Task: estimate the vdW-DF3-opt2 result for Zn at the Al position (ZnAl) in Al1 Ni2 Ti1 (P6<sub>3</sub>/mmc) (1/8 substitution).
Answer: substitution energy 1.0 eV

Task: estimate the PET-OMat-S (machine-learned potential) result for Sb substituting for Se (6-fold site) in Ge2Se3 (R-3m) (1 in 21) (remark: doubtful: it includes the strain energy of another functional's geometry).
Answer: substitution energy 0.5 eV